Simulation summary

Q: What does EAM (force field) give for AlTa8 (I4/mmm) (-0.5% (001) biaxial strain)?
A: The strain-induced change in total energy is 0.560 meV/atom and the mean in-plane stress (negative in compression) is -0.987 GPa.

Task: estimate the DFT-PBEsol result for TeS (P1) (-1% biaxial strain in the (001) plane).
Answer: strain-induced change in total energy 0.434 meV/atom and mean in-plane stress (negative in compression) -0.287 GPa

Q: What does PET-OMAD-S+D3(BJ) (machine-learned potential) give for Zn3CdO2S2 (C2) (+1% biaxial strain in the (001) plane)?
A: The strain-induced change in total energy is 0.999 meV/atom and the mean in-plane stress (negative in compression) is 1.026 GPa.

Q: What does hybrid DFT (HSE06) give for In3GaP2Sb2 (R3m) (+2.4% biaxial strain in the (0001) plane)?
A: The strain-induced change in total energy is 11.97 meV/atom and the mean in-plane stress (negative in compression) is 2.681 GPa.

Task: estimate the PET-OMAD-S (machine-learned potential) result for CsCl-type RuTi (+4.5% shear deformation between [001] and [110]).
Answer: strain-induced change in total energy 7.544 meV/atom and shear stress τ 3.816 GPa

Task: estimate the EAM (force field) result for fcc copper (+0.5% (110) biaxial strain).
Answer: strain-induced change in total energy 0.430 meV/atom and mean in-plane stress (negative in compression) 1.163 GPa

Q: What does PET-OMat-S (machine-learned potential) give for MnGa2Se4 (manganese gallium selenide) (I-4) (-2.4% (001) biaxial strain)?
A: The strain-induced change in total energy is 4.041 meV/atom and the mean in-plane stress (negative in compression) is -1.082 GPa.

Task: estimate the PET-OMat-S+D3(BJ) (machine-learned potential) result for emplectite (BiCuS2) (-0.8% [001] uniaxial strain).
Answer: strain-induced change in total energy 0.231 meV/atom and uniaxial normal stress (compression negative) -0.441 GPa

Q: What does DFT-PBEsol give for Ag2CdSiS4 (Pmn21) (+3.6% shear strain between [010] and [100])?
A: The strain-induced change in total energy is 1.381 meV/atom and the shear stress τ is 0.572 GPa.

Q: What does PET-OMAD-S (machine-learned potential) give for Zn4Hg2S3Se3 (P3m1) (under uniaxial strain of +2% in the [0001] direction, other dimensions fixed)?
A: The strain-induced change in total energy is 3.219 meV/atom and the uniaxial normal stress (compression negative) is 2.235 GPa.

Task: estimate the PET-OMat-S (machine-learned potential) result for hcp elemental silver (P6_3/mmc) (+2% (11-20) biaxial strain).
Answer: strain-induced change in total energy 4.873 meV/atom and mean in-plane stress (negative in compression) 2.217 GPa

Task: estimate the DFT-PBEsol result for HgAg2Cl2Br2 (C2) (+3.38% shear deformation between [001] and [010]).
Answer: strain-induced change in total energy 0.507 meV/atom and shear stress τ 0.164 GPa

Q: What does DFT-PBEsol give for GeSiO4 (Cmmm) ((010)-plane biaxial strain: +1.6%, cell clamped out of plane)?
A: The strain-induced change in total energy is 10.28 meV/atom and the mean in-plane stress (negative in compression) is 11.66 GPa.

Q: What does DFT (r2SCAN) give for rock-salt strontia (-0.8% (001) biaxial strain)?
A: The strain-induced change in total energy is 1.457 meV/atom and the mean in-plane stress (negative in compression) is -1.737 GPa.

Task: estimate the TPSS result for half-Heusler TiPtGe (F-43m) (-3% biaxial strain in the (110) plane).
Answer: strain-induced change in total energy 29.58 meV/atom and mean in-plane stress (negative in compression) -9.207 GPa

Q: What does vdW-DF-cx give for hexagonal lanthana (P-3m1) (+1% [1-100] uniaxial strain)?
A: The strain-induced change in total energy is 0.564 meV/atom and the uniaxial normal stress (compression negative) is 1.116 GPa.